Simulation summary

Calculations on an interstitial O2 molecule in a-InGaZnO of composition In:Ga:Zn = 2:1:2 (charge -1, as a superoxide ion, with O bonded to Zn at 2.17 Å, Zn at 2.44 Å, and O bonded to In at 2.23 Å, In at 2.52 Å) with r2SCAN (remark: a learned potential made the glass) yield a r(O–O) of 1.331 Å, a harmonic frequency of the defect's highest localized mode with the host clamped of 1137 cm⁻¹ and a mean Bader charge on those oxygen atoms of -0.42 e.

Calculations on an O-O dimer formed by self-trapped holes (peroxide, defect charge +2) in an amorphous oxide with cation ratio In:Ga:Zn = 3:1:1 (charge +2, as a peroxide ion, with O bonded to In at 2.20 Å, In at 2.34 Å, and O bonded to Ga at 1.87 Å, In at 2.35 Å) with r2SCAN (remark: a learned potential made the glass; the holes would rather be in the valence band) yield a r(O–O) of 1.490 Å, a harmonic frequency of the defect's highest localized mode with the host clamped of 856 cm⁻¹ and a mean Bader charge on those oxygen atoms of -0.71 e.

Calculations on interstitial O2 in a-In2O3 (q = 0, molecular O2 (S = 1), no metal–O bonds) with r2SCAN (remark: a learned potential made the glass) yield a r(O–O) of 1.208 Å, a harmonic frequency of the defect's highest localized mode with the host clamped of 1543 cm⁻¹ and a mean Bader charge on those oxygen atoms of -0.07 e.

Calculations on a self-trapped-hole peroxide center with net charge +2 in amorphous Ga-Zn mixed oxide ([Ga]:[Zn] = 1:2) (charge +2, as a peroxide ion, with O bonded to Ga at 1.93 Å, Zn at 2.13 Å, Zn at 2.29 Å, and O bonded to Zn at 1.97 Å, Zn at 2.15 Å, Zn at 2.37 Å) with r2SCAN (remark: a learned potential made the glass; the holes would rather be in the valence band) yield a r(O–O) of 1.519 Å, a harmonic frequency of the defect's highest localized mode with the host clamped of 802 cm⁻¹ and a mean Bader charge on those oxygen atoms of -0.71 e.

With r2SCAN, we obtain for an interstitial O2 molecule in a-InGaZnO of composition In:Ga:Zn = 2:1:1 (charge -2, as a peroxide ion, with O bonded to Zn at 2.21 Å, In at 2.25 Å, and O bonded to Zn at 2.04 Å, In at 2.13 Å, In at 2.24 Å) (remark: a learned potential made the glass) a r(O–O) of 1.467 Å, a harmonic frequency of the defect's highest localized mode with the host clamped of 902 cm⁻¹ and a mean Bader charge on those oxygen atoms of -0.71 e.

With r2SCAN, we obtain for an O-O dimer formed by self-trapped holes (peroxide, defect charge +2) in an amorphous oxide with cation ratio In:Ga:Zn = 1:2:1 (charge +2, as a peroxide ion, with O bonded to Ga at 1.86 Å, In at 2.19 Å, and O bonded to Ga at 1.90 Å, In at 2.40 Å) (remark: a learned potential made the glass) a r(O–O) of 1.467 Å, a harmonic frequency of the defect's highest localized mode with the host clamped of 902 cm⁻¹ and a mean Bader charge on those oxygen atoms of -0.69 e.

Calculations on interstitial O in amorphous In-Zn oxide (In:Zn = 1:1) (charge 0, as a peroxide ion, with O bonded to Zn at 2.04 Å, In at 2.19 Å, In at 2.21 Å, and O bonded to Zn at 2.16 Å, In at 2.23 Å) with r2SCAN (remark: a learned potential made the glass) yield a r(O–O) of 1.471 Å, a harmonic frequency of the defect's highest localized mode with the host clamped of 903 cm⁻¹ and a mean Bader charge on those oxygen atoms of -0.71 e.

With r2SCAN, we obtain for an interstitial O2 molecule in a-InGaZnO of composition In:Ga:Zn = 1:1:2 (charge -1, as a superoxide ion, with O bonded to Zn at 2.18 Å, and O bonded to Zn at 2.15 Å, In at 2.29 Å) (remark: a learned potential made the glass) a r(O–O) of 1.331 Å, a harmonic frequency of the defect's highest localized mode with the host clamped of 1164 cm⁻¹ and a mean Bader charge on those oxygen atoms of -0.40 e.

Calculations on an O-O dimer formed by self-trapped holes (peroxide, defect charge +2) in an amorphous oxide with cation ratio In:Ga:Zn = 1:1:4 (charge +2, as a peroxide ion, with O bonded to Zn at 2.11 Å, Zn at 2.14 Å, and O bonded to Zn at 2.02 Å, Zn at 2.06 Å, In at 2.35 Å) with r2SCAN (remark: a learned potential made the glass; the holes would rather be in the valence band) yield a r(O–O) of 1.505 Å, a harmonic frequency of the defect's highest localized mode with the host clamped of 790 cm⁻¹ and a mean Bader charge on those oxygen atoms of -0.71 e.

With r2SCAN, we obtain for an interstitial O2 molecule in a-InGaZnO of composition In:Ga:Zn = 3:1:2 (charge -2, as a peroxide ion, with O bonded to In at 2.32 Å, In at 2.33 Å, In at 2.45 Å, and O bonded to Ga at 1.99 Å, In at 2.20 Å) (remark: a learned potential made the glass) a r(O–O) of 1.472 Å, a harmonic frequency of the defect's highest localized mode with the host clamped of 874 cm⁻¹ and a mean Bader charge on those oxygen atoms of -0.70 e.

With r2SCAN, we obtain for a self-trapped-hole peroxide center with net charge +2 in amorphous In-Zn mixed oxide ([In]:[Zn] = 2:1) (charge +2, as a peroxide ion, with O bonded to Zn at 1.92 Å, Zn at 2.01 Å, Zn at 2.43 Å, and O bonded to Zn at 2.01 Å, In at 2.18 Å) (remark: a learned potential made the glass; the holes would rather be in the valence band) a r(O–O) of 1.487 Å, a harmonic frequency of the defect's highest localized mode with the host clamped of 871 cm⁻¹ and a mean Bader charge on those oxygen atoms of -0.70 e.

With r2SCAN, we obtain for an interstitial O2 molecule in amorphous In-Ga-Zn oxide (In:Ga:Zn = 3:2:1) (charge -2, as a peroxide ion, with O bonded to Ga at 1.93 Å, In at 2.23 Å, and O bonded to In at 2.13 Å, In at 2.25 Å) (remark: a learned potential made the glass) a r(O–O) of 1.458 Å, a harmonic frequency of the defect's highest localized mode with the host clamped of 906 cm⁻¹ and a mean Bader charge on those oxygen atoms of -0.69 e.